| Formula | Symmetry | Case | Theory | Result | lab value |
|---|---|---|---|---|---|
| Zr-Sn compound ZrSn | F4̄3m, no. 216 | - | r²SCAN+rVV10 | ρ 4.95 g/cm³; ΔE vs. competing phases 1198 meV per atom; cohesive energy 4.17 eV atom⁻¹ | - |
| YCoC2 | Cc | - | r2SCAN meta-GGA | ρ 5.96 g/cm³; ΔE vs. competing phases -64 meV per atom; cohesive energy 6.41 eV atom⁻¹; DOS(E_F) 0.32 per eV per atom | - |
| CsAg₃S₂ (cesium silver sulfide) | C2/m, no. 12 | - | r2SCAN meta-GGA | ρ 5.89 g/cm³; ΔE vs. competing phases 21 meV per atom; cohesive energy 3.04 eV atom⁻¹ | - |
| Ca2Ag2Sn2Te5 | P3m1 | - | r2SCAN meta-GGA | ρ 5.82 g/cm³; ΔE vs. competing phases 22 meV per atom; cohesive energy 3.33 eV atom⁻¹ | - |
| Li3Pb | Fm-3m | - | r2SCAN meta-GGA | ρ 5.12 g/cm³; ΔE vs. competing phases 1 meV per atom; cohesive energy 2.27 eV atom⁻¹; DOS(E_F) 0.31 per eV per atom | density 5.06 g/cm³ (β-Li3Bi type, X-ray density, X-ray diffraction) |
| Na4P2S6 | C2/m | - | r²SCAN+rVV10 | ρ 2.17 g/cm³; ΔE vs. competing phases -46 meV per atom; cohesive energy 3.52 eV atom⁻¹ | - |
| anti-Ruddlesden-Popper Sr₄P₂O | I4/mmm, no. 139 | - | r²SCAN+rVV10 | ρ 3.90 g/cm³; ΔE vs. competing phases -32 meV per atom; cohesive energy 4.34 eV atom⁻¹ | - |
| rocksalt cesium bromide | - | - | r²SCAN+rVV10 | ρ 3.75 g/cm³; ΔE vs. competing phases 42 meV per atom; cohesive energy 3.15 eV atom⁻¹ | CsBr (Pm-3m): cohesive energy 139.7 kcal/mol (experimental atomization energy per formula unit); CsBr (cubic, Pm-3m): density 4400 kg/m³ (298 K) |
| NaFe₂As₂ (sodium iron arsenide) | I4/mmm, no. 139 | - | DFT (PBEsol) | ρ 5.97 g/cm³; DOS(E_F) 0.55 per eV per atom | - |
| V₂PN | P6₃/mmc, no. 194 | - | r2SCAN meta-GGA | ρ 5.53 g/cm³; cohesive energy 5.37 eV atom⁻¹; DOS(E_F) 0.605 per eV per atom | - |
| LuIr₂BeB (lutetium iridium beryllium boride) | I4mm, no. 107 | - | r2SCAN meta-GGA | ρ 13.92 g/cm³; cohesive energy 6.49 eV atom⁻¹; DOS(E_F) 0.117 per eV per atom | - |
| RuPtSb₄ (ruthenium platinum antimonide) | Pc, no. 7 | NM calculation | r2SCAN meta-GGA | ρ 9.57 g/cm³; cohesive energy 4.08 eV atom⁻¹ | - |
| Sb₂SiO₅ | Cmc2₁, no. 36 | - | r2SCAN meta-GGA | ρ 5.35 g/cm³; ΔE vs. competing phases 59 meV per atom; cohesive energy 4.95 eV atom⁻¹ | - |
| Hg-Tl compound Hg₃Tl₇ | P6₃mc, no. 186 | - | r2SCAN meta-GGA | ρ 11.35 g/cm³; ΔE vs. competing phases 20 meV per atom; cohesive energy 1.59 eV atom⁻¹; DOS(E_F) 0.41 per eV per atom | - |
| Mn-Al compound MnAl₂ | I4/mmm, no. 139 | NM calculation | r2SCAN meta-GGA | ρ 4.66 g/cm³; cohesive energy 3.53 eV atom⁻¹; DOS(E_F) 2.237 per eV per atom | - |
| Ba₄Ti₃Si₃O₁₆ | Cmc2₁, no. 36 | - | r2SCAN meta-GGA | ρ 4.36 g/cm³; ΔE vs. competing phases 25 meV per atom; cohesive energy 6.43 eV atom⁻¹ | - |